First-principles data

| formula | system | theory | remark | result |
|---|---|---|---|---|
| amorphous SiO2 with 4.1 × 10¹⁴ Si-CH3 groups/cm² | etch step (*O)3Si(CH3) + HF(g) + HF(g) → (*O)3SiF + CH4(g) + HF(g) (HF replacing CH3, with a second HF as the proton's relay), at the Si that starts bonded to O at 1.61, O at 1.64, O at 1.66 and C at 1.84 Å, whose 1.84 Å bond breaks, 1.45 nm² cell | RPBE//r²SCAN+rVV10 | not checked against measurements; one patch of a glass that a learned potential made; one site of one small amorphous model | energy change on co-adsorbing the two unreacted molecules (negative means bound) -0.41 eV |
| Si(111), with one H on each top Si atom | etch step (*Si)SiI3 + HF(g) + H2O(g) → *SiH + H2O(g) + SiI3F(g) (HF breaking the last Si-Si back bond, with H2O as the proton's relay), 1.15 nm² cell | rev-vdW-DF2//r²SCAN+rVV10 | not checked against measurements | energy change on co-adsorbing the two unreacted molecules (negative means bound) -0.78 eV; reaction energy ΔEr (free reactants → free products) -0.65 eV; reaction energy from separated reactants to adsorbed products -1.21 eV; desorption energy E_des of both gas-phase products 0.56 eV |
| β-Si3N4(0001) with 6.0 NH2 and 6.0 NH per nm² | etch step (*N)2(*NH)SiBr + HF(g) + H2O(g) → (*N)2(*NH)SiF + HBr(g) + H2O(g) (HF replacing Br, with H2O as the proton's relay), 1.50 nm² cell | HSE06-D3(BJ)//r²SCAN+rVV10 with a ωB97M-V cluster correction | not checked against measurements | energy change on co-adsorbing the two unreacted molecules (negative means bound) -1.09 eV; reaction energy ΔEr (free reactants → free products) -0.47 eV; reaction energy from separated reactants to adsorbed products -1.18 eV; desorption energy E_des of both gas-phase products 0.71 eV |